First-principles data

rSCAN predicts that HfZrCd2O6 (P4/mmm) (remark: doubtful) has a density of states within about 0.2 eV of the Fermi level of 0.031 states/eV per atom.
LAK gives Ni2MoW (Pmm2) (+1.6% (100) biaxial strain) a density of states within about 0.2 eV of the Fermi level of 0.767 states/eV per atom, an energy relative to the unstrained cell of 9.523 meV/atom and a mean in-plane stress, positive in tension of 6.970 GPa.
DFT-PBE gives NbTaCN (P3m1) a density of states within about 0.2 eV of the Fermi level of 0.409 states/eV per atom, a mean Fermi velocity of 4.520 10⁵ m/s, a shear modulus (Hill average) of 163.6 GPa, a Young's modulus (Hill average) of 418.1 GPa, an elastic constant C11 of 583.2 GPa and an elastic constant C12 of 185.5 GPa.
DFT-PBEsol gives Au8S (Immm) (initially of Imm2 symmetry) a density of states within about 0.2 eV of the Fermi level of 0.333 states/eV per atom and an energy relative to the Immm structure of 0.000 meV/atom.
DFT-PBEsol predicts that orthorhombic cobalt monophosphide has a density of states within about 0.2 eV of the Fermi level of 0.517 states/eV per atom.
PBE+D3(BJ) predicts that copper (under 16 GPa) has a density of states within about 0.2 eV of the Fermi level of 0.282 states/eV per atom and a mean Fermi velocity of 11.18 10⁵ m/s.
LDA (VWN) predicts that Cu3Au-type Au3Li has a density of states within about 0.2 eV of the Fermi level of 0.306 states/eV per atom and a mean Fermi velocity of 7.286 10⁵ m/s.
DFT-PBE predicts that zirconium silicon telluride (P4/nmm) (remark: doubtful: it relaxed to a cell whose proportions differ from the given one's by over 8%) has a density of states within about 0.2 eV of the Fermi level of 0.250 states/eV per atom.
DFT (r2SCAN) predicts that Sn5C3 (Cm) has a density of states within about 0.2 eV of the Fermi level of 0.228 states/eV per atom.
DFT-PBE predicts that Li (Fm-3m) (+1% biaxial strain in the (111) plane) has a density of states within about 0.2 eV of the Fermi level of 0.482 states/eV per atom, a mean Fermi velocity of 8.366 10⁵ m/s, an energy relative to the unstrained cell of 0.528 meV/atom and a mean in-plane stress, positive in tension of 0.354 GPa.
DFT-PBE predicts that Ni2Fe5 (C2/m) ((001) biaxial strain, ε∥ = +2.4%, ε⊥ = 0) has a density of states within about 0.2 eV of the Fermi level of 0.980 states/eV per atom, a spin polarisation near the Fermi level of -61.31 %, a largest spin moment on one atom of 2.721 μB and a mean in-plane stress, positive in tension of 9.314 GPa.
DFT-PBEsol predicts that Pb4Pt (Ccce) has a density of states within about 0.2 eV of the Fermi level of 0.477 states/eV per atom.
DFT-PBE gives BiAlPd4Y4 (P4/m) (+1.5% uniaxial deformation along [100]) a density of states within about 0.2 eV of the Fermi level of 0.581 states/eV per atom and a uniaxial stress, positive in tension of 1.119 GPa.
DFT-PBEsol gives Sc6GaC2Bi (P4/mmm) (+3% uniaxial deformation along [001]) a density of states within about 0.2 eV of the Fermi level of 0.523 states/eV per atom, an energy relative to the unstrained cell of 10.25 meV/atom and a uniaxial stress, positive in tension of 5.974 GPa.
WC gives Pt5Y (P6/mmm) (remark: doubtful) a density of states within about 0.2 eV of the Fermi level of 0.630 states/eV per atom.
rev-vdW-DF2 gives Ge2C3 (R3m) (-1.5% (0001) biaxial strain) a density of states within about 0.2 eV of the Fermi level of 0.121 states/eV per atom, an energy relative to the unstrained cell of 6.561 meV/atom and a mean in-plane stress, positive in tension of -6.166 GPa.
DFT (r2SCAN) gives Ca2SbTaO6 (P4/mmm) a density of states within about 0.2 eV of the Fermi level of 0.175 states/eV per atom.
LDA (VWN) gives 4H-elemental silver a density of states within about 0.2 eV of the Fermi level of 0.280 states/eV per atom and a mean Fermi velocity of 13.52 10⁵ m/s.
SCAN gives Ti2W2Si3Ge (Pmm2) ((010) biaxial strain, ε∥ = +2%, ε⊥ = 0) a density of states within about 0.2 eV of the Fermi level of 0.392 states/eV per atom.
DFT-PBEsol gives an atomically thin sheet of MoTaTe4 (biaxial strain ε∥ = +3%) a density of states within about 0.2 eV of the Fermi level of 0.744 states/eV per atom.
LAK gives PbSrRu2O6 (Fm-3m) (on the lattice of BaSrRu2O6) (remark: doubtful: the cells may be in different spin or electronic states, so their differences needn't come from the stated change) a density of states within about 0.2 eV of the Fermi level of 0.274 states/eV per atom, a spin polarisation near the Fermi level of -56.15 % and a largest spin moment on one atom of 1.791 μB.
DFT (LDA) predicts that TiNbRh4 (F-43m) (on the lattice of TiNbCo4) has a density of states within about 0.2 eV of the Fermi level of 1.062 states/eV per atom.
DFT (r2SCAN) gives palladium (under 7.5 GPa) a density of states within about 0.2 eV of the Fermi level of 1.949 states/eV per atom and a mean Fermi velocity of 3.096 10⁵ m/s.
DFT (r2SCAN) gives MgEu (Pm-3m) (-3% uniaxial strain along [001]) (remark: doubtful) a density of states within about 0.2 eV of the Fermi level of 1.514 states/eV per atom and a spin polarisation near the Fermi level of 51.73 %.